| Formula | System | Theory | Remark | Sn p level centre in the conduction band, measured from the valence-band maximum [eV] | Bottom of the Sn p level in the conduction band (above the valence band edge) [eV] | top of the Sn p-like level in the CB relative to the VBM [eV] | Occupation of the Sn p level in the conduction band [%] | Share on Sn of the Sn p level in the conduction band [%] |
|---|---|---|---|---|---|---|---|---|
| substitutionally Sn-doped MgZnO2 (Pmc21, 12.5% of Mg sites, 2.6×10²¹ cm⁻³) | ordered-alloy model without spin-orbit coupling, periodic arrangement of neutral dopant atoms, undoped bulk r2SCAN cell dimensions | TASK on r²SCAN geometries | not checked against measurements; the host is distorted throughout the cell | 5.91 | 5.28 | 7.11 | 0.0 | 32 |